We ran Boltzmann transport with scattering in proportion to the density of states (r²SCAN's bands fitted to HSE06's, with spin-orbit coupling) on tetradymite (Bi2Te2S) (R-3m, No. 166) (temperature: 600, bands: hse06) and found that its undoped Seebeck coefficient at 600 K (scattering rate proportional to the DOS) is -189 uV/K.
We ran Boltzmann transport with scattering in proportion to the density of states (r²SCAN's bands fitted to HSE06's, with spin-orbit coupling) on alpha-As2Te3 (C2/m, No. 12) (temperature: 600, bands: hse06) and found that its undoped Seebeck coefficient at 600 K (scattering rate proportional to the DOS) is -353 uV/K.
When hexagonal HgAs2 (P6_3/mmc, No. 194) is calculated with Boltzmann transport with scattering in proportion to the density of states (r²SCAN's bands fitted to HSE06's, with spin-orbit coupling), the undoped Seebeck coefficient at 600 K (scattering rate proportional to the DOS) is 21 uV/K, the Seebeck coefficient at 600 K and an electron concentration of 10²¹ cm⁻³ with a scattering rate proportional to the density of states is -21 uV/K and the S (p-type, 10²¹ cm⁻³, 600 K, 1/τ ∝ DOS) is 1 uV/K.
We ran Boltzmann transport with scattering in proportion to the density of states (r²SCAN's bands fitted to HSE06's, with spin-orbit coupling) on orthorhombic Na2AuSb (Cmcm, No. 63) (temperature: 600, bands: hse06) and found that its undoped Seebeck coefficient at 600 K (scattering rate proportional to the DOS) is -315 uV/K.